We ran DFT-PBEsol on rhombohedral ordered K0.5Li0.5F (space group R-3m) (remark: without LO-TO splitting) and found that its highest zone-center phonon frequency is 853 cm-1.
When rhombohedral NaRuF6 (space group R-3) ((0001) in-plane biaxial strain of +1%, no out-of-plane cell relaxation) is calculated with r2SCAN+rVV10, the largest spin moment on one atom is 2.188 μB.
We ran PET-MAD-S 1.6 (machine-learned potential) on trigonal Mg3Be3Se4Te2 (space group P3m1) and found that its volume is 24 Å³/atom.
When orthorhombic ordered Sn0.25Ge0.125Si0.625 (space group Cmm2) is calculated with DFT-PBEsol, the lowest optical phonon at the zone centre (negative if imaginary) is 60.94 cm⁻¹.